SnO2 [P-3m1, #164], atomically thin sheet, 3 layers / optB88-vdW / hole conductivity effective mass (directional harmonic mean): 4.687 m0
Zn3SnSi2O9 [C2, #5] / PBEsol+D3 (remark: doubtful: it includes the strain energy of another functional's geometry) / enthalpy of formation: -1.96 eV/atom
RbCaVCl6 [P312], neutral Ca interstitial, 27-atom cell / TM / theoretical E_LUMO − E_HOMO: 0.000 eV
WMo2Se2Te4 [P-6m2, #187], Te-site As (site 2 of 2), 1 in 16 / PBEsol (remark: doubtful: the moment doesn't fit the electron count, so bands are partly filled on this k-mesh) / net μ_spin per cell: 0.738 μ_B / largest on-site spin moment: 0.143 μ_B
MoPt3(110) slab [Pmmm, #47], 9.0 Å film / MS-B86bl / theoretical band gap E_g: 0.00 eV
La2Pd4GaAl3 [C222], neutral Al vacancy (4-fold site), 30-atom cell / PBEsol / density of states within about 0.4 eV of the Fermi energy: 0.682 states/eV per atom
Cs2Se, (010)-oriented film, about 10 Å thick, with K for the outermost Cs / PBEsol / IP: 3.30 eV
Ra2SrPo3(10-10) slab [P-3m1, #164], 8.7 Å film / HISS / theoretical min. direct gap: 1.860 eV
NiAs-type NiS, under -1.5% of biaxial strain in the (0001) plane / PBEsol / density of states within about 0.4 eV of the Fermi energy: 0.685 states/eV per atom
NiAg2Cu5 [Pmmm, #47] / r²SCAN / a-axis lattice constant: 2.682 Å / unit-cell parameter b: 5.301 Å / c-axis length: 7.219 Å
Cd2SnSiO6 [R3, #146] / DD-RSH-CAM / theoretical widest band gap in the vicinity of the Fermi level: 4.659 eV / theoretical E_LUMO − E_HOMO: 4.659 eV
Cs2CdSbH [P21/m, #11] / PBEsol / average distance from Cd to the nearest atom: 1.851 Å
MnAl [P4/mmm, #123] / mBEEF / net magnetic moment μ: 1.28 Bohr magnetons per atom
In2Ga3N3As2 [Cm, #8] / PET-OMAD-S (machine-learned potential) (remark: without LO-TO splitting) / top zone-centre optical mode: 578 cm^-1
K3Sb2 [C2/c, #15] / r2SCAN+rVV10 / density of states within about 0.2 eV of the Fermi energy: 0.757 states/eV per atom
MgHf2C [R3m], (11-20) surface, 4.9 Å film / HSE06 / density of states within about 0.2 eV of the Fermi energy: 0.781 states/eV per atom
NiAgAl3(11-20) slab [R3m, #160], 7.1 Å film / PBEsol / γ_surf: 1.28 J/m^2
Zr6AlAs2, (10-10) film, about 13 Å thick (on the ordered crystal's own axes), with Ti for the outermost Zr / HISS / density of states within about 0.2 eV of the Fermi energy: 0.343 states/eV per atom / DOS spin polarization near E_F: 3.97 % / largest on-site spin moment: 1.473 μ_B
LaCr2P2 [I4/mmm] / rMS-RPBEl / net magnetic moment μ: 0.45 Bohr magnetons per atom
RuSn [Pm-3m], neutral Ru vacancy, 32-atom cell / r²SCAN / mean radial displacement of the defect's first coordination shell (positive outward): -0.064 Å / greatest distance moved by any host atom: 0.064 Å
NbO2I, I-site Br in a sheet, 25% Br / HSEsol / theoretical widest band gap in the vicinity of the Fermi level: 1.861 eV / theoretical E_LUMO − E_HOMO: 1.861 eV
HfVS2Se2, neutral Hf vacancy in a sheet, 36-atom cell / LDA / density of states within about 0.4 eV of the Fermi energy: 0.406 states/eV per atom / net μ_spin per cell: 0.046 μ_B / largest on-site spin moment: 0.040 μ_B
Mn6Fe6CoNi2 [Cm, #8] / optPBE-vdW (remark: doubtful) / net magnetic moment μ: 0.08 Bohr magnetons per atom
Fr2Pd3Te4(110) slab [Fmmm, #69], 11.9 Å film / r²SCAN / IP: 3.34 eV
HfZr2Co4Si4 [Imm2, #44] / MACE-MPA-0 (machine-learned potential) / mean atomic volume: 14.2 Å^3/atom
Sr3In4Al2 [C2/m, #12] / MACE-MPA-0 (machine-learned potential) (remark: without LO-TO splitting) / top zone-centre optical mode: 231 cm^-1
Ca2RhGeSn(010) slab [C2/m, #12], 8.8 Å film / HSEsol / work function: 3.36 eV
La2BiO2 [Fmmm, #69] / TM / density of states within about 0.4 eV of the Fermi energy: 0.158 states/eV per atom
Mg7CuSi4 [Pm, #6], far pair / PBEsol / density of states within about 0.4 eV of the Fermi energy: 0.281 states/eV per atom
famatinite Cu3SbS4, Cu-site Ga (site 2 of 2), 1 in 12 / PBEsol / substitutional energy: -0.31 eV
La2Sc2Sb2P [I4/mmm, #139] / PET-OMat-S (machine-learned potential) / G_Hill: 31.47 GPa / VRH Young's modulus: 80.51 GPa / second-order elastic constant C11: 142.5 GPa / second-order elastic constant C12: 21.89 GPa / second-order elastic constant C13: 20.75 GPa / second-order elastic constant C33: 134.8 GPa
MgAu14Al [P4/mmm, #123] / rMS-RPBEl / density of states within about 0.4 eV of the Fermi energy: 0.320 states/eV per atom